Computed values

compound & space group & system & method & remark & result \\
\hline
gas-phase electron-impact dissociative ionization e + RuF2Cl → RuFCl⁺ + F + 2e & - & - & PBE0-D3(BJ)//ωB97X-D3(BJ) & not checked against measurements & thermochemical threshold energy at 0 K 13.38 eV \\
Al3Lu & Pm-3m, no. 221 & antisite mixing between the sublattices, chemical long-range order 0.74 on a scale from 0 for random to 1 for ordered, stationary atoms, mean over directions & LDA + Kubo-Greenwood on PBEsol geometries & not checked against measurements & residual resistivity 82.6 μΩ cm \\
clean Si(100)-p(2×2) with buckled dimers & - & F atom (bonded to Si of the surface; one of 3 alike) of reacted SF4 (split into FS (on Si) and 3 × F (on Si)), θ = 0.85 nm⁻² & HSE06 ΔSCF on r2SCAN+rVV10 geometries & not checked against measurements; other products may be lower & core-level F 1s binding-energy shift (relative to F bonded to S in gaseous SF4, the mean over its unlike such atoms) -3.66 eV \\
monolayer of MoS2, with one top S in 16 missing & - & recoil ejection of S from the surface, primary knock-on atom S in the topmost position, 3 S–Mo bonds to the slab, directed along the normal toward vacuum, 1.40 nm² cell, 0 K & r2SCAN molecular dynamics & not checked against measurements & threshold recoil energy 6.43 eV; ratio of the threshold recoil energy to the frozen-atom removal energy 1.06 \\
aqueous reaction Si(CH3)3(NHSi(OH)3) + H3PO4 → Si(CH3)3(NH2) + Si(OH)3(OP(O)(OH)2) & - & 1 M undissociated species in pure water, implicit solvent only & LC-ωPBE-D3(BJ)/SMD//B3LYP-D4 & checked against only a few measurements & Gibbs energy of reaction at 25 °C -24.2 kJ/mol \\
amorphous In-Ga-Zn oxide (In:Ga:Zn = 1:2:1) & - & Ga atom (bonded to 4 O at 1.83 to 1.91 Å) (the higher in coupling of 2 such), defect-free, quenched sample 3 & LAK on r2SCAN geometries & such values missed their lab check; a learned potential made the glass & quadrupole coupling C_Q of ⁷¹Ga 22.4 MHz \\
carbon at the [1-10] tilt Σ3 (111) symmetric coincidence-site-lattice grain boundary in BCC Mo & - & one solute per 0.69 nm² of boundary area & r²SCAN & not checked against measurements & free-surface segregation energy from an interstitial site in bulk Mo (negative if bound) (solute at its most stable site on either fracture surface) -1.50 eV \\
gaseous [Zn(Me-amd)2]2 & - & Me-amd: N,N'-dimethylacetamidinato & PBE0-D3(BJ) & - & dipole moment 0.93 D; HOMO energy -5.12 eV; theoretical HOMO-LUMO gap 4.81 eV; zero-point energy 1382.8 kJ/mol; standard entropy at 298 K 918 J/(mol K); harmonic wavenumber of the strongest infrared band 1636 cm-1 \\
amorphous InZnO_x (In/Zn = 1/3) & - & O atom (bonded to 2 In and 2 Zn; 2.88 Å from the defect) at an O vacancy holding one H (charge +1; as H on metal; the missing O was bonded to 2 In and 2 Zn; nearest metals Zn at 1.8 Å, In at 2.2 Å, In at 2.4 Å, Zn at 2.6 Å and Zn at 3.0 Å) & LAK on r2SCAN geometries & such values missed their lab check; a learned potential made the glass & quadrupole coupling C_Q of ¹⁷O 2.41 MHz \\
TiN(111) with 1 ML O on the next N sites, H on 1/3 of the O, and adsorbed F2 & - & coverage 1.08 per nm², reacted: split into 2 × F (on Ti), 1 F-F bond opened & r2SCAN+rVV10 & an idealized termination & nonlocal dispersion term of the adsorption energy 0.01 eV \\
B2 adsorbed on Al/Rh-terminated RhAl(110) & - & - & r2SCAN+rVV10//rev-vdW-DF2 & the same calculation in rev-vdW-DF2 missed its lab check & formation energy (against BH3(g) and H2(g)) -0.65 eV \\
decomposition of surface-bound BH2 to surface-bound BH and hydrogen adatom on Rh(211) & - & - & rev-vdW-DF2 & - & B-H distance in the transition state (breaking bond) 1.61 Å; magnitude of the transition state's imaginary frequency (rigid slab) 246 cm-1; net Bader charge on the adsorbate in the transition state -0.01 e; zero-point correction to the forward barrier -0.01 eV \\
wurtzite GaN alloyed with Zn at 8.33% of the metal sites and O at 8.33% of the non-metal sites & - & no applied stress, one SQS realization with cell contents Ga44Zn4N44O4 & r²SCAN & not checked against measurements & longitudinal sound speed along c at open circuit 7.96 km/s \\
tetragonal (P42/nmc) ZrO2 with Sn on 3.12% of the cation sites and uncompensated vacancies on 3.12% of the O sites & - & stress-free, one quasi-random Zr31SnO62 cell & r2SCAN+rVV10 & - & effective coordination number of Sn 3.7; mean bond length of Sn 2.331 Å; effective coordination number of Zr 6.5; mean bond length of Zr 2.147 Å; effective coordination number of O 3.3; mean bond length of O 2.150 Å \\
amorphous InGaZnO_x (In/Ga/Zn molar ratio 4/1/1) & - & In atom (neighbours O at 2.06, 2.09, 2.11, 2.13 and 2.21 Å; nearest metal Ga at 3.13 Å; 2.48 Å from the defect) at an O vacancy (charge +2; the missing O was bonded to 3 In and 1 Ga; nearest metals Ga at 2.1 Å, In at 2.5 Å, In at 2.5 Å, In at 2.6 Å and Zn at 2.8 Å) & r²SCAN & such values missed their lab check, which had only other elements; a learned potential made the glass & quadrupole coupling C_Q of ¹¹⁵In 142 MHz; field-gradient asymmetry η 0.44 \\
4H-silicon carbide & P63mc, no. 186 & Pb_Si defect, 4H structure, h site of the Si sublattice, charge-neutral defect & r²SCAN & - & distance from Pb to C (the 4 nearest C) 2.15 Å; stretching force constant between Pb and C (the 4 nearest C) 11.7 eV/Å² \\